Calculated properties

At the transition-state theory on rev-vdW-DF2//r2SCAN+rVV10 level, the reaction MoCl5 → MoCl4* + Cl* at a full inhibitor layer of (dimethylamino)trimethylsilane (bound by SiMe3(NMe2) → SiC5H14N* + ½ H2; 2.0 per nm²) on clean Cu(100) surface (1.01 nm² supercell, gas pressure 10 Pa) (remark: not checked against measurements; an unconfirmed saddle; the adsorbed precursor is ionized, so this holds only at about one per cell; with estimated vibrations) shows a base-10 logarithm of the per-site net rate in s⁻¹ at 250 °C, assuming no competing reactions of 4.1, a base-10 logarithm of the per-site net rate in s⁻¹ at 400 °C, assuming no competing reactions of 1.1 and a base-10 logarithm of the per-site net rate in s⁻¹ at 550 °C, assuming no competing reactions of -1.5.

According to r2SCAN+rVV10, the reaction O-H* + Hf(MeCp)2Me(OMe) → O-Hf(MeCp)2Me* + MeOH (Hf(MeCp)2Me(OMe) = methoxo(methyl)bis(methylcyclopentadienyl)hafnium) on α-cristobalite SiO2(101) with 4.9 Q³ silanols per nm² (1.63 nm² supercell) (remark: not checked against measurements) has a ΔE_rxn (separated reactants → adsorbed products) of -1.53 eV, a net reaction energy with reactants and products at infinite separation of -0.78 eV and a desorption energy of the gaseous by-product of 0.75 eV.

At the HSE06-D3(BJ)//r2SCAN+rVV10 level, the reaction O-H* + Hf(NO3)4 → O-Hf(NO3)3* + HNO3 at a full inhibitor layer of aniline (bound by aniline + OH* → C6H6N* + H2O; 4.2 per nm²), less one molecule per cell, on amorphous HfO2 surface with an OH density of 6.7 nm⁻² (1.19 nm² supercell) (remark: not checked against measurements; from a constrained structure, not a true saddle; one patch of a glass that a learned potential made) shows a ΔE‡ relative to the separated reactants of -0.14 eV, a transition-state energy relative to the adsorbed state of 0.64 eV and a ΔE‡ shift of the TS level by the inhibitor (inhibited − uninhibited, best site on each) of 1.35 eV.

According to r2SCAN+rVV10, MoOCl4 adsorbed on Si0.5Ge0.5(100) with OH on the Si end and H on the Ge end of each dimer, placed on alternate sides of the row (1.22 nm² supercell) (remark: an electron probably moves on adsorption; one random arrangement of the alloy) has a shortest chlorine–hydrogen distance, from the molecule to the surface of 2.21 Å and a maximum adsorption-induced Mo–Cl bond stretching in the molecule of 4 %.

At the r2SCAN+rVV10 level, MoO2Cl2 adsorbed on a full inhibitor layer of 1-octanethiol (bound by OctSH → C8H17S* + ½ H2; 5.6 per nm²), less one molecule per cell, on bare TiN(100) (1.78 nm² cell) (remark: not checked against measurements; the adsorbed precursor has a lower state, perhaps behind a barrier; the reference layer relaxed to a lower form) shows a ΔE_ads for the molecularly adsorbed state (negative = stable) of -0.44 eV.

According to transition-state theory on optB88-vdW//r2SCAN+rVV10, H2O adsorbed on a full inhibitor layer of butanethiol (bound by BuSH → C4H9S* + ½ H2; 6.1 per nm²) on clean W(110) surface (1.48 nm² supercell, gas pressure 10 Pa) (remark: r2SCAN+rVV10 missed its lab check on layers' densities and losses; includes a rearrangement of the surface) has a base-10 logarithm of the equilibrium fractional coverage of the intact adsorbate at 250 °C, without reactions of -12.2.

At the optB88-vdW//r2SCAN+rVV10 level, tricarbonyl(trimethylenemethane)ruthenium adsorbed on a full inhibitor layer of butylphosphonic acid (bound by BuPO3H2 + OH* → PC4H10O3* + H2O; 3.4 per nm²), less one molecule per cell, on OH-terminated a-MoO3 (4.1 OH/nm²) as a model for molybdenum native oxide (1.46 nm² supercell) (remark: not checked against measurements; a structure isn't fully relaxed; one patch of a glass that a learned potential made; the reference layer relaxed to a lower form) shows a ΔE_ads for the molecularly adsorbed state (negative = stable) of -0.88 eV.

According to transition-state theory on rev-vdW-DF2//r2SCAN+rVV10, (1,3-cyclohexadiene)(p-cymene)ruthenium adsorbed on wurtzite CoO(0001) with 5.7 bridging OH per nm² (a model of cobalt's native oxide) (1.40 nm² cell) (remark: not checked against measurements; this method nearly closes the oxide's gap) has an Arrhenius parameter E_a of molecular desorption at 250 °C of 0.86 eV, a 150 °C rate constant for desorption as the intact molecule, as log10(k/s⁻¹) of 8.5, a 250 °C rate constant for desorption as the intact molecule, as log10(k/s⁻¹) of 10.5, a 350 °C rate constant for desorption as the intact molecule, as log10(k/s⁻¹) of 11.8 and a 450 °C rate constant for desorption as the intact molecule, as log10(k/s⁻¹) of 12.7.

According to optB88-vdW//r2SCAN+rVV10, the reaction [C4H9O3P]H* + MoO2Cl2 → [C4H9O3P]MoOCl2(OH)* at a full inhibitor layer of butylphosphonic acid (bound by BuPO3H2 → PC4H10O3* + ½ H2; 5.4 per nm²), less one molecule per cell, on bare Co(0001) (1.47 nm² cell) (remark: not checked against measurements; the top may be a constrained point on the way into the layer) has a ΔE‡ relative to the separated reactants of -0.07 eV.

According to transition-state theory on optB88-vdW//r2SCAN+rVV10, the reaction Hf(NMe2)4 → C8H23HfN4* + H* (by C-H scission, on the surface's metal atoms; Hf(NMe2)4 = tetrakis(dimethylamido)hafnium) at a full inhibitor layer of ethanol (bound by EtOH → C2H5O* + ½ H2; 7.8 per nm²) on bare cubic TaN(100), distorted (1.54 nm² cell, gas at 10 Pa) (remark: not checked against measurements; from a constrained structure, not a true saddle; its electronic state is in doubt; the final products' energy is unknown; the ideal slab's distortion is peculiar to this cell; with estimated vibrations) has a base-10 logarithm of the per-site net rate in s⁻¹ at 150 °C, assuming no competing reactions of -59.9, a base-10 logarithm of the per-site net rate in s⁻¹ at 250 °C, assuming no competing reactions of -50.2 and a base-10 logarithm of the per-site net rate in s⁻¹ at 350 °C, assuming no competing reactions of -43.5.

According to ωB97M-V//r2SCAN+rVV10, the reaction O-[C5H13O2Si]* + MoO2Cl2 → O-MoO2Cl* + [C5H13O2Si]Cl at a full inhibitor layer of trimethoxy(propyl)silane (bound by Si(nPr)(OMe)3 + H* → SiC5H13O2* + CH4O; 2.0 per nm²) on OH-terminated a-WO3 (4.1 OH/nm²) as a model for tungsten native oxide (1.46 nm² supercell) (remark: not checked against measurements; an unconfirmed saddle; one patch of a glass that a learned potential made) has a ΔE‡ relative to the separated reactants of 1.21 eV and a transition-state energy relative to the adsorbed state of 1.95 eV.

At the RPBE//r2SCAN+rVV10 level, H2 adsorbed on a full inhibitor layer of bis(dimethylamino)dimethylsilane (bound by SiMe2(NMe2)2 → SiC4H12N* + C2H6N*; 1.3 per nm²) on bare C54-TiSi2(001) (1.57 nm² cell) (remark: r2SCAN+rVV10 missed its lab check on layers' densities and losses; the slab has a lower form) shows a ΔE_ads for the molecularly adsorbed state (negative = stable) of 0.06 eV.